Relaxed structures from a DFT study of the etch step (*O)SiF3 + Cl2(g) → *OCl + SiClF3(g) (Cl2 breaking the last Si-O back bond; once the site has reacted with 2 HF) on α-cristobalite SiO2(101) with 4.9 NH2 per nm²

They can include metastable forms, forms that only their symmetry keeps from distorting, and reference structures, such as a clean host or a free molecule. Many lattices were held, and may come from another functional. Learned potentials proposed many of the starting structures, and made any amorphous part.

A slab (1 Cl, 24 H, 7 N, 56 O and 31 Si atoms), relaxed in r2SCAN+rVV10 with the first 40 atoms held:
119
Lattice="12.8567 0 0 -2.0524 12.6918 0 0 0 25" pbc="T T F"
H 7.08 2.814 6
H 3.353 5.987 6
H -0.375 9.16 6
H 8.755 12.333 6
H 1.73 0.184 6.474
H 10.859 3.357 6.474
H 7.132 6.53 6.474
H 3.405 9.703 6.474
O 5.86 1.102 7.332
O 2.133 4.275 7.332
O 11.262 7.448 7.332
O 7.535 10.621 7.332
Si 6.589 2.542 7.355
Si 2.862 5.715 7.355
Si -0.866 8.888 7.355
Si 8.264 12.061 7.355
Si 2.254 0.295 7.843
O 9.267 0.518 7.774
Si 11.383 3.467 7.843
O 5.539 3.691 7.774
Si 7.656 6.64 7.843
O 1.812 6.864 7.774
Si 3.929 9.813 7.843
O 10.941 10.037 7.774
O 0 2.816 7.898
O 9.129 5.989 7.898
O 5.402 9.162 7.898
O 1.675 12.335 7.898
Si 5.232 0.017 8.345
O 2.383 1.84 8.29
Si 1.505 3.19 8.345
O 11.512 5.013 8.29
Si 10.634 6.363 8.345
O 7.785 8.186 8.29
Si 6.907 9.536 8.345
O 4.058 11.358 8.29
O 7.806 2.577 8.414
O 4.078 5.75 8.414
O 0.351 8.923 8.414
O 9.481 12.096 8.414
Si 9.102 1.721 8.843
Si 5.376 4.893 8.85
O 10.408 2.669 8.873
O 6.68 5.848 8.865
Si 1.648 8.066 8.851
O 2.956 9.018 8.865
Si 10.779 11.238 8.854
O -0.773 12.192 8.864
O 5.29 0.615 9.846
O 1.547 3.861 9.808
O 10.672 7.025 9.812
O 6.964 10.152 9.83
O 8.89 1.13 10.349
O 5.179 4.313 10.342
O 1.435 7.498 10.347
O 10.564 10.687 10.356
H 5.386 11.916 10.883
Si 4.59 0.473 11.306
O 0.183 2.234 11.319
Si 0.942 3.663 11.285
O 9.187 5.49 11.318
Si 10.04 6.863 11.283
Si 6.306 9.967 11.292
O 1.758 11.743 11.329
O 5.52 8.56 11.401
O 3.559 1.707 11.522
O 5.234 11.178 11.489
O -0.097 4.86 11.597
O 9.061 8.107 11.592
Si 9.551 1.452 11.792
O 10.981 0.75 11.949
Si 5.737 4.488 11.85
Si 1.989 7.699 11.855
Si -1.723 10.879 11.861
O 7.22 3.86 11.981
O 3.456 7.037 11.983
O -0.273 10.189 11.985
O 9.663 3.019 12.131
Si 8.728 4.335 12.347
O 5.841 6.05 12.272
O 2.106 9.257 12.266
O -1.574 12.441 12.263
Si 12.509 1.134 12.376
O 2.128 3.705 12.38
O 11.229 6.832 12.375
Si 4.977 7.412 12.404
O 7.478 10.031 12.401
Si 1.245 10.632 12.393
O 5.664 0.633 12.502
H 4.328 12.681 12.574
Si 3.412 2.775 12.747
O 8.478 0.713 12.834
Si -0.315 5.963 12.774
Si 8.811 9.184 12.787
O 4.737 3.711 12.852
O 0.983 6.93 12.869
O 10.1 10.165 12.889
N -0.155 1.781 13.941
N 8.969 4.917 13.932
N 1.421 11.268 13.949
N 5.186 7.982 14.006
H -0.344 2.774 14.067
H 8.771 5.902 14.098
H 1.365 12.272 14.088
N 3.151 1.992 14.231
H 4.785 8.889 14.214
N -0.567 5.187 14.272
N 8.567 8.384 14.273
Cl 8.886 0.918 14.453
H 2.186 1.911 14.533
H 11.312 5.071 14.524
H 7.593 8.287 14.547
H 12.326 1.256 14.719
H 8.623 4.355 14.699
H 4.94 7.337 14.746
H 1.101 10.76 14.759
H 3.793 2.13 14.995
H -0.012 5.472 15.065
H 9.145 8.639 15.059

A slab (1 Cl, 24 H, 7 N, 56 O and 31 Si atoms), relaxed in r2SCAN+rVV10 with the first 40 atoms held:
119
Lattice="12.8567 0 0 -2.0524 12.6918 0 0 0 25" pbc="T T F"
H 7.08 2.814 6
H 3.353 5.987 6
H -0.375 9.16 6
H 8.755 12.333 6
H 1.73 0.184 6.474
H 10.859 3.357 6.474
H 7.132 6.53 6.474
H 3.405 9.703 6.474
O 5.86 1.102 7.332
O 2.133 4.275 7.332
O 11.262 7.448 7.332
O 7.535 10.621 7.332
Si 6.589 2.542 7.355
Si 2.862 5.715 7.355
Si -0.866 8.888 7.355
Si 8.264 12.061 7.355
Si 2.254 0.294 7.843
O 9.266 0.518 7.774
Si 11.383 3.467 7.843
O 5.539 3.691 7.774
Si 7.656 6.64 7.843
O 1.812 6.864 7.774
Si 3.929 9.813 7.843
O 10.942 10.037 7.774
O 0 2.816 7.898
O 9.129 5.989 7.898
O 5.402 9.162 7.898
O 1.675 12.335 7.898
Si 5.232 0.017 8.345
O 2.383 1.84 8.29
Si 1.505 3.19 8.345
O 11.512 5.013 8.29
Si 10.634 6.363 8.345
O 7.785 8.186 8.29
Si 6.907 9.536 8.345
O 4.058 11.358 8.29
O 7.806 2.577 8.414
O 4.078 5.75 8.414
O 0.351 8.923 8.414
O 9.48 12.096 8.414
Si 9.104 1.722 8.839
Si 1.649 8.066 8.848
O 10.41 2.673 8.871
Si 5.377 4.893 8.852
O 6.684 5.843 8.867
O 2.956 9.016 8.868
Si 10.779 11.238 8.854
O -0.775 12.194 8.866
O 5.277 0.635 9.84
O 1.548 3.849 9.813
O 10.678 6.998 9.825
O 6.915 10.17 9.83
O 8.906 1.148 10.342
O 5.178 4.314 10.348
O 1.428 7.485 10.339
O 10.578 10.673 10.355
O 1.693 11.656 11.193
Si 4.543 0.378 11.253
O 0.237 2.166 11.323
Si 0.967 3.61 11.292
O 9.298 5.352 11.33
Si 10.081 6.77 11.301
O 5.699 8.325 11.262
Si 6.308 9.831 11.292
O 3.494 1.593 11.514
O -0.088 4.78 11.639
O 9.063 7.971 11.643
O 5.077 10.777 11.724
Si 9.56 1.352 11.794
Si 2.022 7.647 11.833
O 11.014 0.69 11.915
O 7.247 3.805 11.946
Si 5.75 4.404 11.859
O 3.496 6.999 11.913
Si -1.719 10.823 11.867
H 5.203 11.713 11.937
O -0.27 10.13 12.014
O 9.631 2.883 12.287
O 2.129 9.202 12.271
Si 1.265 10.57 12.319
O -1.557 12.376 12.305
O 5.646 0.376 12.449
Si 12.529 1.076 12.374
O 2.17 3.664 12.371
Si 8.748 4.249 12.377
O 5.811 5.929 12.397
O 11.282 6.786 12.382
Si 5.023 7.341 12.352
O 7.516 9.946 12.364
O 8.502 0.462 12.728
Si 3.414 2.678 12.727
O 4.783 3.538 12.825
Si -0.273 5.912 12.794
Si 8.824 9.097 12.793
O 1.046 6.856 12.86
O 10.116 10.077 12.878
H 3.318 12.498 13.186
N 1.583 11.302 13.831
N -0.158 1.731 13.94
N 8.938 4.89 13.946
N 5.187 8.069 13.894
H 4.877 9.033 13.952
H 1.19 12.221 14.025
H -0.356 2.723 14.061
H 8.73 5.878 14.081
N 3.139 1.893 14.218
N -0.523 5.173 14.31
N 8.568 8.348 14.305
Cl 8.925 0.363 14.351
H 2.158 1.831 14.482
H 11.36 5.078 14.581
H 7.592 8.276 14.577
H 12.304 1.207 14.71
H 8.586 4.351 14.725
H 4.822 7.553 14.684
H 1.559 10.726 14.661
H 3.712 2.16 15.005
H 0.052 5.453 15.09
H 9.147 8.62 15.085

A slab (1 Cl, 24 H, 7 N, 56 O and 31 Si atoms), relaxed in r2SCAN+rVV10 with the first 40 atoms held:
119
Lattice="12.8567 0 0 -2.0524 12.6918 0 0 0 25" pbc="T T F"
H 7.08 2.814 6
H 3.353 5.987 6
H -0.375 9.16 6
H 8.755 12.333 6
H 1.73 0.184 6.474
H 10.859 3.357 6.474
H 7.132 6.53 6.474
H 3.405 9.703 6.474
O 5.86 1.102 7.332
O 2.133 4.275 7.332
O 11.262 7.448 7.332
O 7.535 10.621 7.332
Si 6.589 2.542 7.355
Si 2.862 5.715 7.355
Si -0.866 8.888 7.355
Si 8.264 12.061 7.355
Si 2.254 0.295 7.843
O 9.267 0.518 7.774
Si 11.383 3.467 7.843
O 5.539 3.691 7.774
Si 7.656 6.64 7.843
O 1.812 6.864 7.774
Si 3.929 9.813 7.843
O 10.941 10.037 7.774
O 0 2.816 7.898
O 9.129 5.989 7.898
O 5.402 9.162 7.898
O 1.675 12.335 7.898
Si 5.232 0.017 8.345
O 2.383 1.84 8.29
Si 1.505 3.19 8.345
O 11.512 5.013 8.29
Si 10.634 6.363 8.345
O 7.785 8.186 8.29
Si 6.907 9.536 8.345
O 4.058 11.358 8.29
O 7.806 2.577 8.414
O 4.078 5.75 8.414
O 0.351 8.923 8.414
O 9.481 12.096 8.414
Si 9.103 1.722 8.839
Si 1.649 8.066 8.847
O 10.41 2.673 8.87
Si 5.377 4.893 8.852
O 6.684 5.843 8.867
O 2.956 9.016 8.868
Si 10.78 11.238 8.854
O -0.775 12.194 8.866
O 5.275 0.636 9.839
O 1.548 3.852 9.812
O 10.684 7 9.823
O 6.914 10.17 9.83
O 8.905 1.147 10.341
O 5.177 4.312 10.348
O 1.427 7.485 10.338
O 10.581 10.671 10.356
O 1.701 11.647 11.191
Si 4.548 0.371 11.254
O 0.26 2.158 11.326
Si 0.976 3.608 11.292
O 9.31 5.345 11.324
Si 10.087 6.766 11.299
O 5.712 8.315 11.26
Si 6.314 9.824 11.294
O 3.492 1.578 11.527
O -0.087 4.769 11.646
O 9.064 7.961 11.642
O 5.08 10.762 11.735
Si 9.565 1.353 11.79
Si 2.026 7.643 11.831
O 11.022 0.694 11.899
O 7.252 3.804 11.939
Si 5.753 4.399 11.858
O 3.502 6.997 11.903
Si -1.716 10.816 11.868
H 5.194 11.701 11.941
O -0.265 10.126 12.011
O 9.636 2.882 12.285
Si 5.027 7.336 12.349
O 2.132 9.196 12.276
Si 1.269 10.565 12.32
O -1.557 12.368 12.311
O 5.664 0.368 12.439
Si 12.534 1.071 12.37
O 2.186 3.672 12.362
Si 8.752 4.248 12.373
O 5.811 5.922 12.402
O 11.288 6.784 12.38
O 7.525 9.941 12.363
O 8.515 0.464 12.733
Si 3.419 2.674 12.729
O 4.792 3.527 12.827
Si -0.268 5.908 12.795
Si 8.83 9.087 12.792
O 1.053 6.847 12.858
O 10.123 10.063 12.877
H 3.334 12.511 13.191
N 1.587 11.297 13.832
N -0.16 1.727 13.937
N 8.936 4.895 13.939
N 5.186 8.069 13.889
H 4.88 9.035 13.938
H 1.203 12.22 14.029
H -0.357 2.719 14.057
H 8.739 5.886 14.069
N 3.135 1.892 14.222
N -0.521 5.176 14.314
N 8.573 8.332 14.302
Cl 8.915 0.42 14.363
H 2.144 1.797 14.443
H 11.362 5.08 14.585
H 7.596 8.255 14.57
H 12.295 1.204 14.704
H 8.569 4.364 14.718
H 4.814 7.559 14.679
H 1.572 10.722 14.661
H 3.645 2.226 15.027
H 0.056 5.453 15.094
H 9.143 8.616 15.085
